We ran RPBE on N at the Σ9 (111)/(-1-15)[1-10] asymmetric tilt grain boundary in fcc Cu (1.0 solute atoms per nm²) (remark: the same calculation in r2SCAN missed its lab check; a lower structure may exist) and found that its ΔE_seg of the lowest-energy segregation site vs. the most stable bulk Cu site (negative = favourable) is -0.39 eV. When interfacial diffusion of Mg at the Cu(111)/TaN(0001) coincidence interface with Ta-terminated WC-type TaN (matched at 4:3 surface cells, rotated by 30°, TaN strained by -0.6% and -0.6%) is calculated with DFT (r2SCAN) (remark: this method missed its lab check; an idealized interface), the E_segr vs the solute in its ground-state site in bulk Cu (<0 = bound) is -0.03 eV.